Calculated properties

compound; space group; system; method; remark; result
GaAs; F-43m; vacant Ga site at the Ga-core 30° Shockley partial dislocation, Burgers vector 1/6⟨112⟩, line along ⟨110⟩, glide plane (111), core structure: glide set, with its core atoms paired along the line, one defect per 16.0 Å of line; r2SCAN; -; "distance r from the core center, most stable site, charge state -1 0.7 Å; excess Voronoi cell volume in the defect-free core at its preferred segregation site (charge state -1) -1.0 %"
SiC; F-43m; V_Si at the Si core of the Lomer edge dislocation, Burgers vector 1/2⟨110⟩, line along ⟨110⟩, glide plane (001), core structure: 5/7 ring, one defect per 12.3 Å of line; r2SCAN; "the crystal between the cell's cores is strongly sheared; a neighbour fills the vacancy at the core or in the bulk"; distance r from the core center, most stable site, charge state +1 3.5 Å